Simulation summary

Formula & Space group & Functional & Remark & Heat of formation [eV per atom] \\
\hline
VTaNbC3 & I4mm & PBEsol & - & -0.57 \\
Ga2AlP2N & Cm & vdW-DF & - & -0.55 \\
TaNb & Pm3̄m, no. 221 & PW91 & - & 0.00 \\
Pt₂CuAl & P4/mmm, no. 123 & MACE-MPA-0 (machine-learned potential) & - & -0.71 \\
InScN₂ & P3m1, no. 156 & r²SCAN & - & -0.99 \\
Hf₂VN₃ & I4/mmm, no. 139 & PBE & doubtful & -1.47 \\
Ti₂RuAl & Fm3̄m, no. 225 & PBE & doubtful: it includes the strain energy of another functional's geometry & -0.42 \\
BaPd2P2 & I4/mmm & PET-OMAD-S (machine-learned potential) & - & -0.80 \\